First-principles data

Crystal; System; Functional; Remark; Result
amorphous InGaZnO4 of low density (4.75 g/cm³); "O atom (neighbours Ga at 1.84 Å (which has 4 O), Ga at 1.90 Å (4 O), In at 2.11 Å (4 O); 2.3 Å from the defect) at an O vacancy (charge +2; the missing O was bonded to 1 In and 2 Ga; nearest metals In at 2.5 Å, Ga at 2.6 Å, Ga at 2.8 Å, Zn at 3.3 Å and Zn at 3.3 Å)"; r²SCAN ΔSCF; "not checked against measurements; a learned potential made the glass; without the cell's charged background, about 0.2 eV higher per unit of positive charge"; core-level O 1s binding-energy shift (relative to its element's mean in the defect-free film) 0.76 eV
bare Mo(110) surface; O atom (bonded to 2 H, and to Mo of the surface) of intact adsorbed H2O, adsorption density 0.89 nm⁻²; PBEsol ΔSCF on r²SCAN+rVV10 geometries; "not checked against measurements; at best metastable, as a reacted form is lower"; core-level O 1s binding-energy shift (relative to O bonded to 2 H in gaseous H2O, after adding the adsorbate-free surface's work function) -1.61 eV
(101) surface of α-cristobalite SiO2 with a single-silanol density of 4.9 nm⁻²; "O atom (in ClMoO2; bonded to Mo; accepting an H bond from O; one of 2 alike) of the adsorbed product of the step O-SiMe3* + MoO2Cl2 → O-MoO2Cl* + SiMe3Cl (earlier: SiMe3(NMe2) binds at O-H and loses NMe2 as HNMe2), adsorption density 0.61 nm⁻²"; HSE06 ΔSCF on r²SCAN+rVV10 geometries; "not checked against measurements; the product may have lower forms"; core-level O 1s binding-energy shift (relative to O bonded to Mo in gaseous MoO2Cl2) -1.16 eV
amorphous SiO2 on rutile SnO2(101); "O atom (bonded to 3 Sn at 2.05 to 2.06 Å; 5.7 Å into the rutile SnO2 from the interface) in a stack"; r²SCAN ΔSCF on HSE06 geometries; "atoms' shifts narrowly missed their lab check; one small model of the interface"; core-level O 1s binding-energy shift (relative to the mean line inside the rutile SnO2) 0.12 eV